DFT results

| compound | symmetry | case | functional | remark | result |
|---|---|---|---|---|---|
| orthorhombic YNbCoAu | Amm2, orthorhombic | at 3 GPa | DFT-r2SCAN | - | longest distance from Co to its first shell of neighbours 2.720 Å; change in volume -2.486 % |
| rhombohedral EuMnO2 | R-3m, rhombohedral | +2% biaxial strain in the (0001) plane, other dimensions held | DFT-PBE | not the ground state | computed band gap 0.00 eV |